Computed values

cuspidine-type Pr<sub>4</sub>Ga<sub>2</sub>O<sub>9</sub>, V<sub>Ga</sub> defect, site multiplicity 4, Wyckoff letter e, coordinates 0.28 0.69 0.87 / r2SCAN with HSE06 band edges (remark: further charges may be stable) / unpaired electron count at charge +1 0.00 / unpaired electron count at charge 0 1 / unpaired electron count at charge -3 0.00
lithium niobium oxide Li<sub>3</sub>NbO<sub>4</sub> (I-43m, no. 217), Mg<sub>Li</sub> defect / HSE06 (remark: further charges may be stable) / (1+/0) CTL above the VBM 4.64 eV / (1+/0) CTL below the CBM 1.00 eV / (0/1-) CTL above the VBM 4.83 eV / (0/1-) CTL below the CBM 0.81 eV
NiCrO4 (Cmcm), (011) surface, ending in 4 O over Cr, from the bulk band edges / HSE06 / E<sub>vac</sub> − E<sub>VBM</sub> 8.71 eV
Wadsley–Roth Nb<sub>9</sub>O<sub>21</sub>(PO<sub>4</sub>) (I-4, no. 82), H<sub>i</sub> defect, at the allowed chemical potentials that minimize its formation energy / r2SCAN with HSE06 band edges (remark: further charges may be stable; By its imaginary polar vibration the perfect crystal would distort at 0 K, and these numbers are for the undistorted form) / defect formation energy at mid-gap -0.74 eV
manganese chromium oxide MnCrO<sub>4</sub> (Cmcm, no. 63), (011) surface plane, terminated by 4 O over Cr, from the bulk band edges / r2SCAN+U / E<sub>vac</sub> − E<sub>VBM</sub> 6.53 eV
zirconium copper phosphide ZrCu<sub>2</sub>P<sub>2</sub> (P-3m1, no. 164), (10-11) surface plane, terminated by Cu over P / r2SCAN / Δz of surface Cu (positive away from the slab center) -0.58 Å
AcBi3S6 (P21/m), Mn on Bi's site, site 2e at 0.34 0.25 0.9 / r2SCAN+rVV10 with HSE06 band edges / unpaired electron count at charge +1 3 / unpaired electron count at charge 0 4 / unpaired electron count at charge -1 5
Lu<sub>6</sub>Ge<sub>4</sub>O<sub>17</sub> (P2/c, no. 13) / r2SCAN with HSE06 band edges / Fermi-level limit for hole doping measured upward from the top of the valence band 0.92 eV / E<sub>C</sub> − E<sub>F</sub> at the n-type dopability limit 1.13 eV